Simulation summary

SevenNet-l3i5 (machine-learned potential) gives the delafossite AgInO$_{2}$ (10$\bar{1}$0) surface [R$\bar{3}$m, #166] (4.8 Å thick film) a surface energy of 1.19 J/m².
PET-MAD-S 1.6 (machine-learned potential) predicts that the WC-type MoP (11$\bar{2}$0) surface (4.9 Å thick film) has a surface energy of 2.36 J/m².
DFT-PBE predicts that the InBP$_{2}$ (11$\bar{2}$0) surface [P3m1, #156] (7.2 Å thick film) (remark: doubtful: it includes the strain energy of another functional's geometry) has a surface energy of -0.02 J/m².
PBEsol+D3(BJ) gives the LiCu$_{3}$ (100) surface [I4/mmm, #139] (3.6 Å thick film) (remark: doubtful: it includes the strain energy of another functional's geometry) a surface energy of 1.81 J/m².
r²SCAN+D3(BJ) predicts that the cubic BP (110) surface (16.0 Å thick film) (remark: doubtful: it includes the strain energy of another functional's geometry) has a surface energy of 2.38 J/m².
DFT-PBE gives the AgP$_{2}$ (001) surface [P2$_{1}$/c, #14] (14.2 Å thick film) (remark: doubtful: it includes the strain energy of another functional's geometry) a surface energy of 0.93 J/m².
revPBE+D3(BJ) predicts that the Li$_{2}$SnN$_{2}$ (11$\bar{2}$0) surface [P$\bar{3}$m1, #164] (4.9 Å thick film) (remark: doubtful: it includes the strain energy of another functional's geometry) has a surface energy of 2.26 J/m².
PET-MAD-S 1.6 (machine-learned potential) gives the (001) surface of LaNbO4 [I41/a] (8.8 Å film) a surface energy of 0.81 J/m².
DFT-r2SCAN gives the WAl$_{5}$ (10$\bar{1}$0) surface [P6$_{3}$22, #182] (12.8 Å thick film) a surface energy of 2.22 J/m².
DFT-PBE gives the WMoN$_{2}$ (11$\bar{2}$0) surface [P6$_{3}$/mmc, #194] (7.0 Å thick film) (remark: doubtful: it includes the strain energy of another functional's geometry) a surface energy of 2.37 J/m².
DFT (LDA) gives the Zn$_{2}$CdHg$_{3}$Te$_{6}$ (010) surface [Cm, #8] (6.7 Å thick film) a surface energy of 0.36 J/m².
DFT-PBE gives the N-phase NaNbO$_{3}$ (11$\bar{2}$0) surface (8.2 Å thick film) (remark: doubtful: it includes the strain energy of another functional's geometry) a surface energy of 0.89 J/m².